Computed values

1. PtTeSe4 in P-1, no. 2, freestanding sheet, 1-layer: HSEsol E_vac − E_CBM 4.54 eV
2. In2AlP2As in Cm, neutral In-on-Al antisite, 36-atom cell: HSE06 average displacement of first-nearest-neighbor atoms away from the defect site 0.141 angstrom, largest host-atom relaxation distance 0.149 angstrom
3. Ge2PtSe2Te2, Ga substituting for Ge in a sheet, 1 in 10: N12-SX (remark: doubtful) E_vac − E_CBM 5.47 eV
4. SnAg2Se2Te in Cm, no. 8, As_Te, sublattice concentration 1/6: r2SCAN+D3(BJ)-ATM+SOC (remark: doubtful: it includes the strain energy of another functional's geometry) substitution energy 0.60 eV
5. Mo4Ta2BC3 in Amm2, no. 38: HSE06 density of states within about 0.4 eV of the Fermi energy 0.425 states/eV per atom
6. Fe9W2Sc in R-3m, no. 166, neutral V_Fe (12-fold site), 36-atom host supercell: PBEsol average displacement of first-nearest-neighbor atoms away from the defect site -0.023 angstrom, largest host-atom relaxation distance 0.174 angstrom
7. MgRhCuSn in F-43m, (110) surface, 11.1 Å film: vdW-DF-cx (remark: doubtful: it includes the strain energy of another functional's geometry) surface energy per unit area 1.30 J/m2
8. Co2ScLaGeSi in Imm2, no. 44: r2SCAN+rVV10 (remark: doubtful: the cell and its end members may not have kept one structure) mixing enthalpy with respect to P4mm La2Co2GeSi and P4mm Sc2Co2GeSi 57.81 meV per atom